MgSn2Zn3O6 in P4mm | r²SCAN+D3(BJ) | heat of formation: -1.5 eV per atom
orthorhombic Zr3Pt2NiSi3 in Imm2 | DFT (PBEsol) | heat of formation: -1.0 eV per atom
trigonal MgZnMo2P4 in P-3m1 | RPA@r²SCAN | heat of formation: -0.5 eV per atom
monoclinic Rb4Te3Se in Pm | revTPSS | heat of formation: -0.9 eV per atom
orthorhombic SrCuO2 in Cmmm | MACE-MPA-0 (machine-learned potential) | heat of formation: -1.7 eV per atom
Pb4HgSeTe4 in I4/mmm | SevenNet-l3i5 (machine-learned potential) | heat of formation: -0.3 eV per atom
tetragonal Ag4CuAuBi2Te8 in I-4m2 | DFT (PBEsol) | heat of formation: 0.0 eV per atom
Sn2ZrS6, sheet | MACE-MPA-0 (machine-learned potential) | heat of formation: -0.7 eV per atom
tetragonal CaPb4Te5 in I4/m | TM | heat of formation: -0.6 eV per atom
trigonal In4Ga2N3As3 in P3m1 | WC (remark: doubtful: it includes the strain energy of another functional's geometry) | heat of formation: 0.0 eV per atom
orthorhombic Ba2SnP2 in Immm | OFR2 (remark: doubtful: it includes the strain energy of another functional's geometry) | heat of formation: -0.9 eV per atom
rhombohedral CuCo4NiGa2 in R-3m | DFT (PBEsol) | heat of formation: -0.1 eV per atom